Calculated properties

[PBEsol0] BeZnSeTe (space group Pmm2), neutral Be antisite on the Te site (Be_Te), supercell size: 32 atoms: computed widest gap near the Fermi level = 2.345 eV, computed gap between filled and empty levels = 2.345 eV
[r2SCAN+rVV10] Tl2BiAsTe4 (space group P2/m), neutral interstitial O (O_i), supercell size: 32 atoms: computed widest gap near the Fermi level = 0.379 eV, computed gap between filled and empty levels = 0.000 eV
[HSE06] lithium iridium oxide Li3IrO4 (space group P-1) (remark: doubtful): computed widest gap near the Fermi level = 2.043 eV
[TPSSh] Mg3Pb4S3Se4 (space group R3m): computed widest gap near the Fermi level = 0.765 eV, computed gap between filled and empty levels = 0.765 eV
[PBEsol] francium sodium thallium chloride Fr2NaTlCl6 (space group Fm-3m): computed widest gap near the Fermi level = 2.609 eV, computed gap between filled and empty levels = 1.877 eV
[HSE06] FrHO (space group Cmc21): computed widest gap near the Fermi level = 4.621 eV, computed gap between filled and empty levels = 4.621 eV
[HISS] GeS, neutral Ge vacancy (V_Ge) in a sheet, supercell size: 32 atoms: computed widest gap near the Fermi level = 2.082 eV, computed gap between filled and empty levels = 2.082 eV
[HSE06] barium magnesium iron oxide Ba3MgFe2O9 (space group P-3m1), neutral Fe vacancy (V_Fe), supercell size: 30 atoms: computed widest gap near the Fermi level = 1.591 eV, computed gap between filled and empty levels = 1.591 eV, net spin moment of the cell = 2 μB, largest spin moment on one atom = 2.758 μB